Simulation summary

According to r²SCAN, GdAl$_{22}$O$_{34}$ (gadolinium aluminum oxide) [P-1, no. 2] has a calculated Kane energy E$_P$ of the lowest direct interband transition of 0.00 eV.
Experimentally, Al2Te3 (defect wurtzite) has a density of 4.5 g/cm³. Experimentally, Al2Te3 (hexagonal, P63mc) has a band gap of 2.3 eV. According to HSE, aluminium telluride [Cc, no. 9] has a calculated direct gap E$_g$^dir of 2.30 eV, a density ρ of 4.45 g/cm3 and a decomposition energy (negative if stable) of 22 meV/atom.
At the BSE on r²SCAN level, CaY$_2$Ge$_4$O$_{12}$ [P4/nbm, no. 125] (element: O) shows a Bethe-Salpeter exciton binding energy E$_b$ of the first O 1s absorption peak of 1.3 eV and an O K-edge linear dichroism of 0.85 Mb.
According to r²SCAN+rVV10, without spin-orbit coupling, at 300 K, GeAs2S6 [R3] has an electron DOS mass of 0.28 m0 and a hole DOS mass of 7.43 m0.
At the an optimally tuned hybrid (PBE-based, with a spin-orbit correction) level, zircon-type hafnium orthosilicate shows a calculated E$_g$^dir − E$_g$ (optimally tuned hybrid) of 0.40 eV.
At the r²SCAN level, In2Se3 [P-3m1] shows a r2SCAN electron-phonon coupling constant λ at a doping of 0.1 electrons per atom of 0.30, a logarithmic average phonon frequency ω$_{log}$ at a doping of 0.1 electrons per atom in r2SCAN of 11.9 meV, a r2SCAN-based critical temperature for superconductivity in anisotropic theory under n-type doping of 0.1 electrons per atom of 0.0 K and a r2SCAN-calculated critical temperature for superconductivity at an electron doping level of 0.1 per atom of 0.0 K.
At the r²SCAN, with independent particles level, intermetallic Ca$_4$Bi$_3$ [I-43d, no. 220] shows an imaginary refractive index k of the film at 248 nm of 2.39 and a n$_{film}$(248 nm) of 1.74.
At the r²SCAN level, HgCd2O3 [C2/m] (temperature: 300) shows a c-axis lattice thermal conductivity at 300 K from the Boltzmann transport equation with r2SCAN of 6.62 W/mK.
At the HSE06 with independent particles level, PbGa$_2$O$_4$ (lead gallium oxide) [Ama2, no. 40] shows a constringence from HSE06 hybrid-functional bands of 28.2, an electronic dielectric constant ε$_∞$ (HSE06, IPA) of 3.56 and a HSE06 absorption coefficient at 193 nm of 55.72 per μm.
According to r²SCAN, intermetallic Ti$_3$MoAl$_2$ [P-3m1, no. 164] has an electron–phonon coupling constant times mean square phonon energy (r2SCAN, including any spin–orbit correction) of 103 meV² and a r2SCAN logarithmically averaged phonon energy ħω_log, with the spin-orbit coupling correction if any of 20.5 meV.
At the r²SCAN level, AgScO$_2$ (silver scandium oxide) [P6$_3$/mmc, no. 194] shows a lattice contribution to the thermal conductivity at 300 K, maximized over direction (Boltzmann equation, r2SCAN functional) of 33.60 W/mK and a lattice thermal conductivity enhancement on isotopic purification at 300 K (r2SCAN) of 0.53 %.
At the AMSET without the carriers' screening of phonons (r²SCAN's bands fitted to HSE06's, with spin-orbit coupling) level, pyrochlore yttrium hafnate shows an AMSET-calculated electron mobility μ$_e$ at 900 K of 4 cm2/V·s, an AMSET power factor at 900 K and optimal electron doping of 1.7 μW/(cm K²), an n-type Seebeck coefficient S (10¹⁹ cm⁻³, 900 K, AMSET) of -358 μV/K, a maximum figure of merit zT under electron doping at 900 K using an assumed lattice thermal conductivity of 0.14, an AMSET electron mobility along the second-best axis at 900 K of 4 cm2/V·s and a 1/τ$_{POP}$ (electrons, pure crystal, 900 K) of 618.1 per ps.